First-principles data

[MACE-MPA-0 (machine-learned potential)] W3Ni2Al4 intermetallic (space group C222): formation energy = 0.02 eV per atom
[PBE+D3(BJ)] Mo2Se3Te (space group P3m1), P3m1 configuration, 15% heteroatomic pairs: formation energy = -0.56 eV per atom